DFT results

We ran PBEsol on HSE06 geometries on a Zn-vacancy complex in silicon (charge -2, spin 1, about C3v symmetry, nucleus: Si with 4 Si at 2.36 to 2.37 Å, 3.99 Å from the atom with the most spin, mean of 3 alike) and found that its integrated spin magnetization in the atom's Voronoi volume is 0.023 electrons.